DFT results

At the rev-vdW-DF2 level, the band of the rock of CH3 bonded to Ga (mixed with the motion of the slab's own bonds; 4 modes per cell) at the reacting site after the step O-SiMe3* + GaMe3 → O-GaMe2* + SiMe4 (earlier: SiMe3(NMe2) binds at O-H and loses NMe2 as HNMe2) on hydroxylated α-cristobalite SiO₂(101) (single silanols, 4.9 OH/nm²) (cell area 1.6 nm²) (remark: not checked against measurements; the product may have lower forms; less sure, as it couples to atoms that were held) shows an IR band intensity per simulation cell (electric field along the surface normal) of 53 km/mol.